Boltzmann equation in r²SCAN run on wolframite InTaO4 finished: share of the lattice thermal conductivity that is tunnelling between modes at 300 K by the Boltzmann equation in r2SCAN = 2.60 %, ratio of the best direction's lattice thermal conductivity to the worst's at 300 K by the Boltzmann equation in r2SCAN = 1.68, lattice thermal conductivity in its worst direction at 300 K by the Boltzmann equation in r2SCAN = 9.54 W/(m K), mean width of the phonons, as a share of their frequency, in r2SCAN at 300 K = 1.4 %, mean lattice thermal conductivity in r2SCAN at 300 K = 12.76 W/(m K)